Simulation summary

C$_8$H$_{14}$Cl$_2$Cu$_2$N$_4$S$_2$ in P2$_1$/c by r2SCAN+rVV10 => average net Bader charge per Cu atom 0.61 e, average net Bader charge per C atom 0.37 e, average net Bader charge per N atom -1.31 e, average net Bader charge per H atom 0.20 e, average net Bader charge per S atom -0.15 e, average net Bader charge per Cl atom -0.72 e